Simulation summary

1. Al3Sc in Pm-3m, no. 221, Si_Sc at the (111) APB, shift vector (1/2)[1-10], taking its bulk site as zero: RPBE on rescaled r2SCAN geometries (VASP) (remark: not checked against measurements; the reference site may not be converged) relative energy of the site adjacent to 11 Al and 1 Sc atoms at a distance of 1.2 Å from the middle of the fault -0.844 eV, site energy at 3.5 Å from the fault center with 12 Al neighbors -0.247 eV
2. wurtzite AlN in P63mc, B on Al's site next to interstitial N, charge +3, Cs symmetry, local vibrational mode: the 2nd highest of 5: HSE06 at r2SCAN's lattice (remark: the structure may be metastable in r2SCAN) harm. freq. 1224 cm⁻¹